TlIn2UCl8 (#10) / r²SCAN+rVV10 shifted to the HSE06 gap / refractive index at 589 nm normal to the ab plane 1.72 / nb(589 nm) 2.07 / refractive index along the a axis at 589 nm 2.09